DFT results

rMS-RPBEl predicts that CdIn2HfO6 (R3, No. 146) has a me* of 0.26 m0. MS0 gives SrZnOTe (P63mc) a me* of 0.20 m0. DFT (PBEsol) gives MgSnAs2 (Pna2_1, No. 33) a me* of 0.06 m0. TASK predicts that Sr2MgSe3 (P-3m1) has a me* of 0.42 m0. DFT (r2SCAN) gives MgCaSe2 (R3m, No. 160) a me* of 0.25 m0. GAM predicts that Zr2Ni2GaSb (I-42d, No. 122) (remark: doubtful) has a me* of 0.59 m0. LDA (VWN) gives Cu2ZnI2Cl2 (Cmm2, No. 35) a me* of 0.24 m0. DFT (r2SCAN) gives ordered In0.8Al0.2Sb (I-4, No. 82) a me* of 0.03 m0. DFT (r2SCAN) gives Li2AgBiBr6 (R3, No. 146) (remark: doubtful) a me* of 0.68 m0. DFT (PBEsol) predicts that CsCuS (Cmcm, No. 63) has a me* of 0.35 m0. rev-vdW-DF2 predicts that TlHSe (I4mm, No. 107) (remark: doubtful) has a me* of 0.44 m0. DFT (PBEsol) gives Na3Ta2NbO9 (Cmmm, No. 65) (remark: doubtful) a me* of 0.40 m0. r2SCAN+D3(BJ) predicts that KRbAgRhF6 (F-43m, No. 216) has a me* of 1.01 m0. DFT (PBEsol) gives Y7InO12 (Pm, No. 6) a me* of 0.83 m0. DFT (r2SCAN) predicts that RbScTe2 (P63/mmc) has a me* of 0.68 m0. DFT (r2SCAN) predicts that Ba3La4Se9 (R3, No. 146) has a me* of 1.21 m0.